| Compound | Symmetry | System | Method | Remark | Result |
|---|---|---|---|---|---|
| Sr2ZrTiO6 | Pmm2 | - | SevenNet-0+D3(BJ) (machine-learned potential) | - | formation energy per atom -3.27 eV/atom |
| TaV | Cmmm | - | DFT (PBEsol) | - | mean density of states in a window of roughly ±0.2 eV centred on EF 1.626 states/eV per atom; average vF 4.052 10⁵ m/s |
| CoOsO4 | C2/m | - | PBE+U | - | maximum spin magnetic moment on a single atom 2.630 μB |
| ThFe4Al8 | I4/mmm | -0.75% uniaxial strain along [110] | DFT (PBEsol) | - | total magnetic moment per atom 0.39 μB/atom |
| ScGa2AlO6 | R3 | - | DFT (PBEsol) | - | harmonic average of the effective mass of holes over crystal directions 2.048 m_e |
| TiSiC2 | P6_3mc | - | DFT-LDA | - | electron effective mass 0.67 m_e |
| Ga4Al4P7As | P3m1 | +1% uniaxial strain along [0001] | GFN1-xTB (tight binding) | - | energy relative to the unstrained structure 0.885 meV/atom; applied uniaxial stress (σ > 0 for tension) 1.276 GPa |
| PtSe2 | - | 2D form, +1% uniaxial strain in its plane, at right angles to a shortest lattice vector | PET-OMAD-S (machine-learned potential) | - | minimum optical phonon frequency ω_min at the Γ point (imaginary modes negative) 177.3 cm^-1 |
| ZrTiS6 | - | sheet | DFT (PBEsol) | doubtful | valence band maximum below the vacuum level 5.74 eV |
| TlGeI3 | R3m | +0.8% uniaxial strain along [0001] | DFT (PBEsol) | - | harmonic average of the effective mass of holes over crystal directions 0.082 m_e; energy relative to the unstrained structure 0.069 meV/atom; applied uniaxial stress (σ > 0 for tension) 0.098 GPa |
| β-GaSe | P63/mmc | +0.8% biaxial strain in the (0001) plane | PET-MAD-S 1.6+D3(BJ) (machine-learned potential) | - | minimum optical phonon frequency ω_min at the Γ point (imaginary modes negative) 18.73 cm^-1 |
| Ge5SiN8 | I-4 | - | PET-OMat-S (machine-learned potential) | - | minimum optical phonon frequency ω_min at the Γ point (imaginary modes negative) 153.4 cm^-1 |